According to DFT-r2SCAN, Al3CuNb12 (space group No. 47) has a unscreened plasma energy of free electrons of 3.12 eV, a least unscreened plasma energy over polarisations of 2.97 eV, a lowest plasmon of 19.11 eV, a plasmonic quality −ε1/ε2 at 633 nm of 0.22, a sunlight absorbed by an opaque piece of 35 % and a daylight through a 10 nm film of 18 %.
At the r2SCAN+U level, FO5RbU2 (space group No. 123) shows a field gradient Vzz (Rb) of -0.32 ×10²¹ V/m², a field gradient's asymmetry (Rb) of 0.00, a quadrupole coupling size (Rb) of 1.02 MHz, a highest NQR line (Rb) of 0.509 MHz, a field gradient Vzz (F) of 5.87 ×10²¹ V/m² and a field gradient's asymmetry (F) of 0.00.
At the DFT-r2SCAN level, Al8Hf3Ti (space group No. 160) shows a unscreened plasma energy of free electrons of 2.07 eV, a lowest plasmon of 16.93 eV, a sunlight absorbed by an opaque piece of 41 %, a daylight through a 10 nm film of 14 %, a width of hyperbolic range of 0.00 eV and a mean interband ε2 from 800 to 2500 nm of 39.
According to DFT-r2SCAN, Ir2Sn2Sr (space group No. 139) has an interband ε2 (0.5 eV) of 43, an interband ε2 (0.75 eV) of 28, an interband ε2 (1 eV) of 17, an interband ε2 (1.25 eV) of 16, an interband ε2 (1.5 eV) of 13 and an interband ε2 (2 eV) of 17.
At the r2SCAN+U level, Ba3Fe2RuO9 (space group P-3m1) shows a calculated band gap of 0.00 eV.
At the r2SCAN+rVV10 shifted to the HSE06 gap level, AlSe (space group No. 187) shows a refractive index at 589 nm (across c) of 2.74 and a refractive index at 589 nm (along c) of 2.58.
At the DFT-r2SCAN level, CuIrRhTi (space group No. 216) shows an absorption of a small sphere in water (400 to 700 nm) of 8.4 μm²/μm³ and an absorption of a small sphere in water (700 to 1350 nm) of 4.1 μm²/μm³.
According to DFT-r2SCAN, AuGaLaMg2 (space group No. 107) has a resistivity times mean free path along worst axis of 15.8 ×10⁻¹⁶ Ω m².
According to DFT-r2SCAN, Ga2Ru3Sc (space group No. 164) has an interband ε2 (3 eV) of 15 and an interband ε2 (5 eV) of 12.
According to DFT-r2SCAN, InMg6Sn2 (space group No. 71) has a mean Bader basin volume (Mg) of 10.3 Å³, a mean Bader basin volume (In) of 47.8 Å³ and a mean Bader basin volume (Sn) of 48.2 Å³.
At the r2SCAN shifted to the HSE06 gap level, Rb2PdCl2F4 (space group I4/mmm) shows an onset of direct absorption at 1 per μm of 3.77 eV, a calculated onset above band gap of 0.91 eV, an onset of direct absorption at 10 per μm of 3.86 eV, a direct absorption at 589 nm of 0.00 per μm and an efficiency of an ideal solar cell 0.5 μm thick by direct absorption of 1.4 %.
According to DFT-r2SCAN, CaAu2Zn4 (space group P42/mnm) has a nearest neighbours (Au–Zn) of 2.60 Å and a nearest neighbours (Ca–Au) of 3.09 Å.
According to DFT-r2SCAN, Al4CaY5 (space group No. 123) has a field gradient Vzz (Ca) of -1.25 ×10²¹ V/m², a field gradient's asymmetry (Ca) of 0.00, a quadrupole coupling size (Ca) of 1.23 MHz and a highest NQR line (Ca) of 0.264 MHz.
According to DFT-r2SCAN, Fe8GaMgTi2 (space group No. 160) has a shear modulus of 81.5 GPa, a Young's modulus of 197 GPa, a Poisson ratio of 0.21, a density of 6.74 g/cm³, a hydrostatic bulk modulus of 112 GPa and a universal anisotropy index of 0.16.
According to DFT-r2SCAN, Nb2NiGe (space group P21/m) has a field gradient Vzz (Ni) of 2.03 ×10²¹ V/m², a field gradient's asymmetry (Ni) of 0.97, a quadrupole coupling size (Ni) of 7.97 MHz, a highest NQR line (Ni) of 4.57 MHz, a field gradient Vzz (Ge) of 1.57 ×10²¹ V/m² and a field gradient's asymmetry (Ge) of 0.76.
At the DFT-r2SCAN level, ScZrIr6 (space group P4/mmm) shows an electrons per atom (filled shells, Sc 3d) of 2.0, a band centre from the Fermi level (filled shells, Sc 3d) of -2.73 eV, an electrons per atom (filled shells, Zr 4d) of 3.1, a band centre from the Fermi level (filled shells, Zr 4d) of -3.27 eV, an electrons per atom (filled shells, Ir 5d) of 7.9 and a band centre from the Fermi level (filled shells, Ir 5d) of -2.96 eV.
According to DFT-r2SCAN, Cs2CO3 (space group Pnma) has a calculated band gap of 3.69 eV.
According to r2SCAN+U, BaCoF6Mg (space group No. 15) has an electron density of states mass of 28 m_e, an effective density of conduction states at 300 K of 3.8e+21 per cm³, a distance to the next conduction band of its spin of 0.00 eV, a distance to the conduction bottom of the other spin of 0.73 eV, a hole density of states mass of 19 m_e and an effective density of valence states at 300 K of 2.1e+21 per cm³.
According to DFT-r2SCAN, CuFe2Rh3S8 (space group No. 160) has a mean electron mass of 2.10 electron masses.
At the r2SCAN+rVV10 level, rock-salt EuTe shows an interband ε2 (0.5 eV) of 10, an interband ε2 (0.75 eV) of 6.4, an interband ε2 (1 eV) of 4.5, an interband ε2 (1.25 eV) of 3.4, an interband ε2 (1.5 eV) of 2.7 and an interband ε2 (2 eV) of 2.0.
At the r2SCAN+rVV10 level, HgBeTe2 (space group P-4m2) shows a shear modulus of 22.1 GPa, a Young's modulus of 58.1 GPa, a Poisson ratio of 0.31, a density of 6.88 g/cm³, a hydrostatic bulk modulus of 51.3 GPa and a universal anisotropy index of 0.50.
According to r2SCAN+rVV10, AlBi2ClS4 (space group No. 12) has a calculated least direct gap with spin-orbit coupling of 1.87 eV.
According to DFT-r2SCAN, Hf3AuN (space group Pm-3m) has an elastic constant (C11) of 353 GPa, an elastic constant (C12) of 103 GPa and an elastic constant (C44) of 76.3 GPa.
According to r2SCAN+rVV10 shifted to the HSE06 gap, Ca4SSe3 (space group No. 123) has an onset of direct absorption at 1 per μm of 3.93 eV, a calculated onset above band gap of 0.92 eV, an onset of direct absorption at 10 per μm of 4.07 eV, a direct absorption at 589 nm of 0.00 per μm and an efficiency of an ideal solar cell 0.5 μm thick by direct absorption of 0.4 %.
According to DFT-r2SCAN, ZnPdGaO4 (space group C2/m) has an energy of formation of -1.36 eV per atom.
At the DFT-r2SCAN level, AgNa4O6Te (space group No. 15) shows a magnetisation of 0.079 T.
According to r2SCAN+rVV10, CsPt2Se3 (space group No. 166) has an elastic constant (C11) of 82.0 GPa, an elastic constant (C12) of 29.3 GPa, an elastic constant (C13) of 18.0 GPa, an elastic constant (C33) of 33.3 GPa, an elastic constant (C44) of 10.3 GPa and an elastic constant (C14) of -2.5 GPa.
According to DFT-r2SCAN, MnPt9Al2 (space group P4/mmm) has a magnetisation of 0.30 T and a spin polarisation at Fermi level of 17 %.
According to DFT-r2SCAN, N2O5Zr4 (space group No. 1) has a bulk over shear modulus of 1.97, a longitudinal sound speed of 7.93 km/s, a transverse sound speed of 4.36 km/s, a mean sound speed of 4.86 km/s, a Debye temperature of 633 K and a minimum lattice thermal conductivity of 1.8 W/(m K).
According to DFT-r2SCAN, β-Li3O4P (space group No. 31) has an elastic constant (C44) of 40.5 GPa, an elastic constant (C55) of 51.3 GPa and an elastic constant (C66) of 45.6 GPa.
According to DFT-r2SCAN, the 119Sn Mössbauer spectrum of Sc3CoAl3Sn2 (space group P-62m) has an isomer shift against CaSnO3 or SnO2 (Sn) of 1.73 mm/s, a quadrupole splitting (Sn) of 0.88 mm/s, a field gradient Vzz (Sn) of -10.6 ×10²¹ V/m² and a field gradient's asymmetry (Sn) of 0.00.
According to DFT-r2SCAN, Li4CuNBr2 (space group Immm) has an energy above hull of 20 meV/atom, a cohesive energy of 3.24 eV/atom and a density of 3.20 g/cm³.